sX-LDA run on cinnabar-type HgSe (space group P3221) finished: theoretical band gap = 1.31 eV [experimental value: HgSe (F-43m): band gap = 0.0 eV (zero-gap material)]
r2SCAN run on Pt5Ag3 (space group Cmmm, orthorhombic) finished: formation energy = 0.01 eV per atom